Calculated properties

| crystal | space group | case | theory | remark | result | measured |
|---|---|---|---|---|---|---|
| CsSbF6 | R-3, no. 148 | - | hybrid DFT (HSE06) | - | theoretical least direct gap 8.00 eV | - |
| ZrNI | Pmmn, no. 59 | - | DFT (PBE) | - | volume 27.4 Å³/atom | - |
| Cs2YbHgF6 | Fm-3m, no. 225 | - | DFT (r2SCAN) | - | density 6.10 g/cm³; energy above competing phases 119 meV/atom; cohesive energy 3.92 eV/atom | - |
| Cu(OH)F | P21/c, no. 14 | - | DFT (r2SCAN) | - | largest atomic moment 0.71 μB; magnetisation 0.00 T; lead of parallel spins over the best other order -3 meV per magnetic atom | - |
| Fr9Mn2O2F9 | I4/mmm, no. 139 | - | r²SCAN+U | - | density 6.90 g/cm³; energy above competing phases 39 meV/atom | - |
| VF3 | R-3c, no. 167 | - | DFT (PBE) | - | magnetic moment 0.50 μB/atom | - |
| Cd2SnSe4 | P2221, no. 17 | - | r²SCAN+rVV10 | - | volume 29.2 Å³/atom | - |
| Ba2SiS4 | P21/m, no. 11 | - | DFT (PBE) | - | magnetic moment 0.00 μB/atom | - |
| K2NiTe2 | Immm, no. 71 | - | r²SCAN+rVV10 | the crystal is unstable | energy given off on taking up O2 6.27 eV per molecule | - |
| RhVO4 | Cmcm | - | DFT (r2SCAN) | - | density 5.86 g/cm³; cohesive energy 5.40 eV/atom; states at Fermi level 0.229 per eV per atom | - |
| cubic MnZrF6 | Fm-3m | - | r²SCAN+U | - | density 3.08 g/cm³ | density = 3.177 g/cm³ (cubic, ordered ReO3 type, X-ray density) |
| Rb2SbBrCl4 | Cm | - | G0W0 with the Bethe-Salpeter equation (from r²SCAN) | estimated for the indirect exciton, with the direct one at 4.23 eV | theoretical optical gap by G0W0 and the Bethe-Salpeter equation 3.97 eV | - |
| Y2MgPt2 | P4/mbm, no. 127 | - | DFT (PBE) | - | volume 22.3 Å³/atom | - |
| Rb7Fe2F11 | C2/m, no. 12 | - | r²SCAN+U | - | volume 19.3 Å³/atom | - |
| CrOF2 | I41/amd, no. 141 | - | r²SCAN+U | - | density 2.88 g/cm³; states at Fermi level 0.114 per eV per atom | - |
| Na6BiAs | P4/nmm | - | r²SCAN+rVV10 | - | magnetic moment 0.00 μB/atom | - |
| (PCl4)(SO3Cl) | R3, no. 146 | - | r²SCAN+D4 | - | theoretical band gap 3.28 eV | - |
| LaOI | P4/nmm, no. 129 | - | HSE06+D3 | - | formation energy -3.02 eV/atom | - |
| MgCuGe | P4/nmm | - | DFT (r2SCAN) | - | density 5.41 g/cm³; energy above competing phases 4 meV/atom; states at Fermi level 0.28 per eV per atom | - |
| sulvanite-type Cu3NbS4 | - | - | hybrid DFT (HSE06) | - | theoretical least direct gap 3.16 eV; density 3.97 g/cm³; energy above competing phases -100 meV/atom | - |
| Mg2NbN3 | C2/m, no. 12 | - | HSE06 with spin-orbit coupling | - | theoretical band gap 1.76 eV | - |
| CsRbTeF6 | P3, no. 143 | - | r²SCAN0 | - | theoretical least direct gap 7.60 eV; theoretical band gap with spin-orbit coupling 7.26 eV; density 4.57 g/cm³; energy above competing phases 14 meV/atom | - |
| Mg2Ru3AgSn2 | P-4m2, no. 115 | - | a learned potential, on a structure that the potential relaxed and DFT didn't | - | volume by a learned potential, on a structure that it relaxed and DFT didn't 15.92 Å³ per atom; formation energy by a learned potential, on a structure that it relaxed and DFT didn't -0.171 eV per atom; energy above rivals by a learned potential, on a structure that it relaxed and DFT didn't 27 meV per atom | - |
| Cs3CoF5 | P-43m, no. 215 | - | DFT (r2SCAN) | - | formation energy -2.65 eV/atom | - |
| Zr3Ni2PtGa3 | P-62m, no. 189 | - | DFT (r2SCAN) | - | formation energy -0.79 eV/atom | - |
| CsKS3 | Pnma, no. 62 | - | r²SCAN+rVV10 | - | magnetic moment 0.00 μB/atom | - |
| Mg(ClO4)2 | I-4m2 | - | r²SCAN+rVV10 | - | density 2.95 g/cm³; energy above competing phases 143 meV/atom; cohesive energy 2.99 eV/atom | Mg(ClO4)2 (P21/c): density = 2.6 g/cm³ (given as specific gravity) |
| O3-NaCrO2 | R-3m, no. 166 | element: Cr | PBEsol+U+V (U and V by linear response) | - | largest moment of an atom by PBEsol+U+V 2.51 μB | - |
| MnSc2CrO6 | P21/c | - | DFT (r2SCAN) | - | theoretical band gap 1.59 eV | - |
| Co3Ge | Pm-3m, no. 221 | - | DFT (r2SCAN) | - | magnetic moment 1.20 μB/atom | - |
| Ba6Cr2O9 | R32 | - | DFT (r2SCAN) | - | volume 19.7 Å³/atom | - |
| NaMnAs | P4/nmm, no. 129 | - | r²SCAN+rVV10 | - | magnetic moment 0.00 μB/atom | - |